Relaxed structures from a DFT study of the reaction CBr4(g) → CBr3* + Br* (dissociative adsorption; CBr3 goes to the Sb atom and Br to the Ga atom) at two bonded surface atoms (bare Ga and bare Sb) on clean GaSb(110)

They can include metastable forms and reference structures, such as a clean host or a free molecule. Learned potentials proposed many of the starting structures, and made any amorphous part.

A slab (Br4CGa30H12Sb30), relaxed in r2SCAN+rVV10 with the first 24 atoms held:
77
Lattice="12.9505 0 0 0 12.2098 0 0 0 30" pbc="T T F"
H 2.158 3.586 6
H 6.475 3.586 6
H 10.792 3.586 6
H 2.158 9.691 6
H 6.475 9.691 6
H 10.792 9.691 6
H 0 0.906 6.122
H 4.317 0.906 6.122
H 8.634 0.906 6.122
H 0 7.011 6.122
H 4.317 7.011 6.122
H 8.634 7.011 6.122
Ga 0 0 7.404
Ga 4.317 0 7.404
Ga 8.634 0 7.404
Sb 2.158 4.579 7.404
Sb 6.475 4.579 7.404
Sb 10.792 4.579 7.404
Ga 0 6.105 7.404
Ga 4.317 6.105 7.404
Ga 8.634 6.105 7.404
Sb 2.158 10.684 7.404
Sb 6.475 10.684 7.404
Sb 10.792 10.684 7.404
Ga 2.168 2.971 9.519
Ga 6.471 2.965 9.508
Ga 10.787 2.965 9.511
Ga 2.159 9.079 9.515
Ga 6.472 9.082 9.523
Ga 10.794 9.078 9.522
Sb 4.318 1.437 9.593
Sb 8.631 1.443 9.577
Sb 0.003 1.459 9.567
Sb 0.001 7.547 9.577
Sb 4.316 7.551 9.573
Sb 8.632 7.553 9.572
Sb 2.161 4.46 11.721
Sb 6.468 4.461 11.698
Sb 10.783 4.454 11.707
Ga 4.315 5.999 11.692
Ga 8.631 5.993 11.686
Ga 12.941 5.982 11.691
Sb 2.159 10.61 11.683
Sb 6.475 10.594 11.71
Sb 10.806 10.608 11.697
Ga 0.006 12.146 11.701
Ga 8.635 12.125 11.717
Ga 4.324 12.139 11.759
Sb 12.938 7.546 13.818
Sb 4.312 7.6 13.799
Sb 8.653 7.613 13.78
Sb 8.622 1.45 13.883
Sb 0.006 1.459 13.874
Ga 6.457 2.978 13.918
Ga 10.789 2.99 13.945
Ga 2.127 9.092 13.852
Ga 6.48 9.13 13.936
Ga 10.812 9.135 13.911
Sb 4.309 1.417 13.96
Ga 2.177 2.994 13.964
Ga 0.041 5.575 15.531
Ga 4.27 5.64 15.501
Ga 8.783 5.661 15.474
Ga 12.918 11.642 15.531
Ga 8.59 11.654 15.57
Ga 4.276 11.651 15.737
Sb 6.538 4.478 16.119
Sb 2.073 10.252 16.23
Sb 2.187 4.285 16.317
Sb 10.834 4.282 16.296
Sb 6.473 10.304 16.314
Sb 10.762 10.358 16.285
Br 5.869 2.446 18.176
Br 3.659 0.114 18.42
C 5.101 1.055 19.46
Br 6.442 11.976 19.99
Br 4.294 1.888 21.001

A slab (Br4CGa30H12Sb30), relaxed in r2SCAN+rVV10 with the first 24 atoms held:
77
Lattice="12.9505 0 0 0 12.2098 0 0 0 30" pbc="T T F"
H 2.158 3.586 6
H 6.475 3.586 6
H 10.792 3.586 6
H 2.158 9.691 6
H 6.475 9.691 6
H 10.792 9.691 6
H 0 0.906 6.122
H 4.317 0.906 6.122
H 8.634 0.906 6.122
H 0 7.011 6.122
H 4.317 7.011 6.122
H 8.634 7.011 6.122
Ga 0 0 7.404
Ga 4.317 0 7.404
Ga 8.634 0 7.404
Sb 2.158 4.579 7.404
Sb 6.475 4.579 7.404
Sb 10.792 4.579 7.404
Ga 0 6.105 7.404
Ga 4.317 6.105 7.404
Ga 8.634 6.105 7.404
Sb 2.158 10.684 7.404
Sb 6.475 10.684 7.404
Sb 10.792 10.684 7.404
Ga 2.157 2.971 9.515
Ga 6.475 2.974 9.521
Ga 10.793 2.973 9.521
Ga 2.159 9.078 9.521
Ga 6.474 9.075 9.513
Ga 10.792 9.077 9.519
Sb 0 1.445 9.574
Sb 4.316 1.447 9.574
Sb 8.634 1.448 9.575
Sb 4.317 7.55 9.575
Sb 0 7.552 9.576
Sb 8.633 7.553 9.574
Sb 2.156 4.479 11.699
Sb 6.475 4.478 11.712
Sb 10.789 4.482 11.709
Ga 0 6.014 11.708
Ga 4.314 6.007 11.702
Ga 8.631 6.014 11.704
Sb 2.16 10.58 11.714
Sb 6.475 10.584 11.697
Sb 10.794 10.58 11.709
Ga 0.002 12.115 11.704
Ga 4.317 12.117 11.703
Ga 8.636 12.113 11.701
Sb 0.004 1.479 13.836
Sb 4.319 1.471 13.841
Sb 8.63 1.459 13.846
Sb 4.313 7.549 13.847
Ga 2.166 3.02 13.928
Ga 6.48 3.011 13.944
Ga 10.789 3.003 13.93
Sb 0.006 7.565 13.86
Sb 8.631 7.563 13.854
Ga 2.167 9.107 13.945
Ga 6.463 9.094 13.905
Ga 10.793 9.1 13.933
Ga 0.007 5.555 15.532
Ga 8.635 5.564 15.54
Ga 4.29 11.682 15.518
Ga 8.644 11.662 15.52
Ga 12.936 11.694 15.513
Ga 4.328 5.651 15.668
Sb 6.459 10.385 16.243
Sb 2.159 4.259 16.279
Sb 6.485 4.264 16.292
Sb 10.794 4.271 16.285
Sb 2.133 10.406 16.286
Sb 10.797 10.379 16.284
Br 4.592 7.659 17.861
Br 1.623 7.15 18.988
C 3.507 6.978 19.397
Br 3.971 5.134 19.74
Br 3.943 8.076 20.93

A slab (Br4CGa30H12Sb30), relaxed in r2SCAN+rVV10 with the first 24 atoms held:
77
Lattice="12.9505 0 0 0 12.2098 0 0 0 30" pbc="T T F"
H 2.158 3.586 6
H 6.475 3.586 6
H 10.792 3.586 6
H 2.158 9.691 6
H 6.475 9.691 6
H 10.792 9.691 6
H 0 0.906 6.122
H 4.317 0.906 6.122
H 8.634 0.906 6.122
H 0 7.011 6.122
H 4.317 7.011 6.122
H 8.634 7.011 6.122
Ga 0 0 7.404
Ga 4.317 0 7.404
Ga 8.634 0 7.404
Sb 2.158 4.579 7.404
Sb 6.475 4.579 7.404
Sb 10.792 4.579 7.404
Ga 0 6.105 7.404
Ga 4.317 6.105 7.404
Ga 8.634 6.105 7.404
Sb 2.158 10.684 7.404
Sb 6.475 10.684 7.404
Sb 10.792 10.684 7.404
Ga 2.149 2.972 9.52
Ga 6.481 2.965 9.511
Ga 10.796 2.966 9.508
Ga 2.158 9.079 9.514
Ga 6.473 9.078 9.521
Ga 10.795 9.082 9.524
Sb 8.637 1.443 9.577
Sb 12.949 1.438 9.592
Sb 4.314 1.459 9.567
Sb 4.316 7.547 9.577
Sb 0.001 7.552 9.573
Sb 8.636 7.553 9.572
Sb 2.156 4.461 11.721
Sb 6.484 4.454 11.707
Sb 10.799 4.461 11.698
Ga 0.001 6 11.692
Ga 4.326 5.981 11.69
Ga 8.636 5.993 11.686
Sb 2.158 10.61 11.682
Sb 6.461 10.608 11.696
Sb 10.792 10.593 11.712
Ga 4.311 12.145 11.701
Ga 8.633 12.124 11.717
Ga 12.943 12.139 11.757
Sb 4.33 7.545 13.818
Sb 0.003 7.6 13.8
Sb 8.615 7.613 13.78
Ga 2.189 9.09 13.85
Sb 8.644 1.45 13.883
Sb 4.311 1.458 13.874
Ga 6.478 2.99 13.945
Ga 10.81 2.978 13.918
Ga 6.456 9.134 13.91
Ga 10.787 9.132 13.94
Sb 0.009 1.418 13.958
Ga 2.14 2.995 13.963
Ga 0.047 5.639 15.503
Ga 4.276 5.575 15.531
Ga 8.485 5.662 15.476
Ga 4.35 11.641 15.53
Ga 8.677 11.655 15.569
Ga 0.043 11.652 15.735
Sb 10.729 4.478 16.12
Sb 2.244 10.251 16.228
Sb 2.131 4.285 16.317
Sb 6.433 4.282 16.295
Sb 10.796 10.309 16.318
Sb 6.506 10.358 16.284
Br 11.421 2.457 18.18
Br 0.682 0.126 18.407
C 12.207 1.076 19.463
Br 10.874 12.003 20.023
Br 0.089 1.923 20.983

A slab (Br4CGa30H12Sb30), relaxed in r2SCAN+rVV10 with the first 24 atoms held:
77
Lattice="12.9505 0 0 0 12.2098 0 0 0 30" pbc="T T F"
H 2.158 3.586 6
H 6.475 3.586 6
H 10.792 3.586 6
H 2.158 9.691 6
H 6.475 9.691 6
H 10.792 9.691 6
H 0 0.906 6.122
H 4.317 0.906 6.122
H 8.634 0.906 6.122
H 0 7.011 6.122
H 4.317 7.011 6.122
H 8.634 7.011 6.122
Ga 0 0 7.404
Ga 4.317 0 7.404
Ga 8.634 0 7.404
Sb 2.158 4.579 7.404
Sb 6.475 4.579 7.404
Sb 10.792 4.579 7.404
Ga 0 6.105 7.404
Ga 4.317 6.105 7.404
Ga 8.634 6.105 7.404
Sb 2.158 10.684 7.404
Sb 6.475 10.684 7.404
Sb 10.792 10.684 7.404
Ga 2.159 2.964 9.502
Ga 6.476 2.975 9.524
Ga 10.788 2.973 9.524
Ga 2.165 9.082 9.526
Ga 6.475 9.079 9.522
Ga 10.787 9.075 9.519
Sb 4.318 1.443 9.575
Sb 8.631 1.444 9.577
Sb 12.949 1.445 9.568
Sb 0.003 7.559 9.573
Sb 4.318 7.551 9.579
Sb 8.631 7.552 9.574
Sb 2.168 4.497 11.67
Sb 6.481 4.485 11.712
Sb 10.782 4.496 11.709
Ga 4.335 6.022 11.717
Ga 8.627 6.039 11.722
Ga 12.944 6.014 11.699
Sb 2.159 10.559 11.736
Sb 6.476 10.574 11.717
Sb 10.784 10.58 11.706
Ga 4.32 12.1 11.694
Ga 8.629 12.12 11.711
Ga 12.948 12.095 11.676
Sb 4.365 1.435 13.833
Sb 12.925 1.45 13.794
Sb 8.627 1.481 13.846
Ga 2.173 2.887 13.779
Sb 12.944 7.583 13.845
Ga 10.789 3.017 13.925
Sb 4.323 7.509 13.884
Sb 8.62 7.611 13.865
Ga 6.482 3.046 13.955
Ga 2.2 9.092 13.993
Ga 6.434 9.128 13.969
Ga 10.789 9.15 13.962
Ga 8.588 5.606 15.531
Ga 8.636 11.696 15.535
Ga 12.729 5.627 15.559
Ga 0.047 11.734 15.551
Ga 4.31 11.694 15.58
Sb 2.19 4.556 15.853
Ga 4.554 5.955 16.023
Sb 6.52 4.237 16.327
Sb 10.685 4.245 16.325
Sb 2.158 10.382 16.318
Sb 6.488 10.409 16.321
Sb 10.818 10.443 16.304
Br 0.485 2.012 17.642
C 2.057 3.218 17.644
Br 3.687 2.119 17.782
Br 4.34 7.344 17.904
Br 1.934 4.345 19.22

A slab (Br4CGa30H12Sb30), relaxed in r2SCAN+rVV10 with the first 24 atoms held:
77
Lattice="12.9505 0 0 0 12.2098 0 0 0 30" pbc="T T F"
H 2.158 3.586 6
H 6.475 3.586 6
H 10.792 3.586 6
H 2.158 9.691 6
H 6.475 9.691 6
H 10.792 9.691 6
H 0 0.906 6.122
H 4.317 0.906 6.122
H 8.634 0.906 6.122
H 0 7.011 6.122
H 4.317 7.011 6.122
H 8.634 7.011 6.122
Ga 0 0 7.404
Ga 4.317 0 7.404
Ga 8.634 0 7.404
Sb 2.158 4.579 7.404
Sb 6.475 4.579 7.404
Sb 10.792 4.579 7.404
Ga 0 6.105 7.404
Ga 4.317 6.105 7.404
Ga 8.634 6.105 7.404
Sb 2.158 10.684 7.404
Sb 6.475 10.684 7.404
Sb 10.792 10.684 7.404
Ga 2.168 2.971 9.519
Ga 6.471 2.966 9.509
Ga 10.786 2.966 9.512
Ga 2.158 9.079 9.514
Ga 6.472 9.082 9.524
Ga 10.794 9.078 9.521
Sb 4.318 1.437 9.593
Sb 8.63 1.443 9.577
Sb 0.003 1.459 9.567
Sb 0.001 7.547 9.577
Sb 4.316 7.551 9.573
Sb 8.631 7.553 9.572
Sb 2.16 4.46 11.721
Sb 6.468 4.46 11.699
Sb 10.782 4.455 11.707
Ga 4.316 5.999 11.692
Ga 8.63 5.994 11.687
Ga 12.941 5.982 11.69
Sb 2.159 10.61 11.681
Sb 6.475 10.593 11.713
Sb 10.805 10.608 11.696
Ga 0.005 12.146 11.701
Ga 8.634 12.125 11.717
Ga 4.324 12.139 11.758
Sb 12.937 7.547 13.817
Sb 4.313 7.599 13.801
Sb 8.652 7.614 13.782
Ga 2.128 9.09 13.848
Sb 0.004 1.459 13.874
Sb 8.622 1.45 13.883
Ga 6.456 2.978 13.92
Ga 10.788 2.991 13.946
Ga 6.479 9.131 13.943
Ga 10.811 9.135 13.91
Sb 4.307 1.418 13.958
Ga 2.175 2.995 13.963
Ga 0.041 5.576 15.53
Ga 4.273 5.636 15.503
Ga 8.781 5.66 15.475
Ga 12.916 11.641 15.53
Ga 8.589 11.656 15.57
Ga 4.271 11.653 15.735
Sb 6.54 4.473 16.124
Sb 2.07 10.249 16.226
Sb 2.186 4.285 16.316
Sb 10.834 4.283 16.296
Sb 6.469 10.312 16.32
Sb 10.76 10.359 16.284
Br 5.825 2.458 18.198
Br 3.614 0.128 18.405
C 5.022 1.088 19.475
Br 6.347 12.019 20.065
Br 4.166 1.943 20.977

A slab (Br4CGa30H12Sb30), relaxed in r2SCAN+rVV10 with the first 24 atoms held:
77
Lattice="12.9505 0 0 0 12.2098 0 0 0 30" pbc="T T F"
H 2.158 3.586 6
H 6.475 3.586 6
H 10.792 3.586 6
H 2.158 9.691 6
H 6.475 9.691 6
H 10.792 9.691 6
H 0 0.906 6.122
H 4.317 0.906 6.122
H 8.634 0.906 6.122
H 0 7.011 6.122
H 4.317 7.011 6.122
H 8.634 7.011 6.122
Ga 0 0 7.404
Ga 4.317 0 7.404
Ga 8.634 0 7.404
Sb 2.158 4.579 7.404
Sb 6.475 4.579 7.404
Sb 10.792 4.579 7.404
Ga 0 6.105 7.404
Ga 4.317 6.105 7.404
Ga 8.634 6.105 7.404
Sb 2.158 10.684 7.404
Sb 6.475 10.684 7.404
Sb 10.792 10.684 7.404
Ga 2.158 2.974 9.521
Ga 6.476 2.972 9.516
Ga 10.791 2.973 9.52
Ga 2.16 9.075 9.513
Ga 6.474 9.078 9.521
Ga 10.791 9.077 9.519
Sb -0.001 1.448 9.574
Sb 4.317 1.448 9.574
Sb 8.634 1.446 9.574
Sb 0 7.553 9.575
Sb 4.317 7.55 9.576
Sb 8.633 7.552 9.576
Sb 2.158 4.477 11.712
Sb 6.477 4.478 11.701
Sb 10.795 4.481 11.709
Ga 0.002 6.012 11.703
Ga 4.319 6.007 11.703
Ga 8.633 6.013 11.707
Sb 2.158 10.585 11.696
Sb 6.473 10.58 11.714
Sb 10.789 10.581 11.71
Ga 4.317 12.118 11.703
Ga 8.63 12.117 11.705
Ga 12.947 12.114 11.7
Sb 0.005 1.458 13.847
Sb 4.315 1.472 13.842
Sb 8.628 1.479 13.838
Sb 4.32 7.55 13.848
Ga 2.154 3.012 13.945
Ga 6.467 3.024 13.934
Ga 10.795 3.001 13.932
Sb 0.002 7.562 13.854
Sb 8.628 7.564 13.858
Ga 2.168 9.093 13.902
Ga 6.468 9.105 13.943
Ga 10.791 9.1 13.932
Ga 8.625 5.557 15.534
Ga 12.948 5.562 15.54
Ga 4.344 11.68 15.518
Ga 8.645 11.692 15.513
Ga 12.937 11.66 15.521
Ga 4.3 5.649 15.659
Sb 2.175 10.383 16.24
Sb 2.146 4.265 16.295
Sb 6.47 4.27 16.286
Sb 10.788 4.272 16.285
Sb 6.499 10.399 16.285
Sb 10.784 10.376 16.284
Br 3.966 7.701 17.925
Br 6.903 7.098 19.074
C 5.009 6.936 19.445
Br 4.517 5.083 19.695
Br 4.563 7.965 21.023

A slab (Br4CGa30H12Sb30), relaxed in r2SCAN+rVV10 with the first 24 atoms held:
77
Lattice="12.9505 0 0 0 12.2098 0 0 0 30" pbc="T T F"
H 2.158 3.586 6
H 6.475 3.586 6
H 10.792 3.586 6
H 2.158 9.691 6
H 6.475 9.691 6
H 10.792 9.691 6
H 0 0.906 6.122
H 4.317 0.906 6.122
H 8.634 0.906 6.122
H 0 7.011 6.122
H 4.317 7.011 6.122
H 8.634 7.011 6.122
Ga 0 0 7.404
Ga 4.317 0 7.404
Ga 8.634 0 7.404
Sb 2.158 4.579 7.404
Sb 6.475 4.579 7.404
Sb 10.792 4.579 7.404
Ga 0 6.105 7.404
Ga 4.317 6.105 7.404
Ga 8.634 6.105 7.404
Sb 2.158 10.684 7.404
Sb 6.475 10.684 7.404
Sb 10.792 10.684 7.404
Ga 2.158 2.972 9.517
Ga 6.476 2.974 9.521
Ga 10.794 2.973 9.52
Ga 2.16 9.077 9.52
Ga 6.474 9.074 9.512
Ga 10.793 9.078 9.519
Sb 0 1.446 9.574
Sb 4.317 1.448 9.574
Sb 8.635 1.448 9.574
Sb 4.317 7.55 9.576
Sb 0 7.552 9.575
Sb 8.634 7.552 9.575
Sb 2.157 4.478 11.703
Sb 6.475 4.476 11.711
Sb 10.79 4.479 11.709
Ga 0 6.012 11.705
Ga 4.314 6.007 11.702
Ga 8.632 6.011 11.704
Sb 2.161 10.582 11.712
Sb 6.476 10.587 11.694
Sb 10.796 10.582 11.71
Ga 0.004 12.118 11.706
Ga 4.316 12.12 11.705
Ga 8.638 12.114 11.701
Sb 0.008 1.479 13.842
Sb 4.317 1.472 13.846
Sb 8.629 1.457 13.847
Sb 4.314 7.55 13.844
Ga 2.167 3.029 13.942
Ga 6.479 3.01 13.944
Ga 10.789 2.999 13.931
Sb 0.005 7.566 13.854
Sb 8.632 7.562 13.853
Ga 2.167 9.105 13.939
Ga 6.465 9.092 13.895
Ga 10.793 9.1 13.931
Ga 0.008 5.564 15.531
Ga 8.637 5.561 15.537
Ga 4.285 11.677 15.519
Ga 8.647 11.659 15.521
Ga 12.938 11.689 15.514
Ga 4.337 5.657 15.663
Sb 6.458 10.38 16.233
Sb 2.164 4.281 16.293
Sb 6.488 4.265 16.291
Sb 10.798 4.273 16.282
Sb 2.133 10.392 16.287
Sb 10.798 10.374 16.284
Br 4.72 7.719 17.912
Br 1.81 7.105 19.121
C 3.712 6.926 19.446
Br 4.202 5.068 19.652
Br 4.202 7.922 21.032
